First-principles data

Task: estimate the DFT-r2SCAN result for BaIn₄ (No. 12).
Answer: hyperbolic bandwidth 0.00 eV and interband ε2 averaged over 800–2500 nm 42

Task: estimate the DFT-r2SCAN result for Ti₃CuZn₁₂ (No. 123).
Answer: formation enthalpy -0.18 eV atom⁻¹